First-principles data

| Crystal | Symmetry | Method | Shortest distance from P to its first shell of neighbours [Å] | Longest distance from P to its first shell of neighbours [Å] |
|---|---|---|---|---|
| Ga₈P₃As₅ | P2 | r2SCAN | 2.371 | 2.381 |
| In₄Al₂P₃Sb₃ | Cm | r2SCAN | 2.478 | 2.611 |
| GaB₅P₆ | Cm | PBE | 1.927 | 2.253 |
| ferroelectric CsH₂PO₄ | - | PBEsol | 1.517 | 1.575 |
| InAl₃P₄ | Pm | PBEsol | 2.336 | 2.534 |
| In₂GaAlAs₃P | Cm | PBEsol | 2.363 | 2.547 |
| CsCrP₂Se₇ | C2 | PBE | 2.209 | 2.327 |
| In₂Al₅AsSb₄P₂ | Cm | PBEsol | 2.394 | 2.583 |
| MgAlPO₅ | P2₁/c | PBEsol | 1.538 | 1.548 |
| Al7InN4P4 | Cm | PBE | 2.322 | 2.432 |
| Ga6P2As3Sb | Cm | r2SCAN | 2.357 | 2.420 |
| MnNiB₂P₂ | Pm | PBEsol | 1.948 | 2.410 |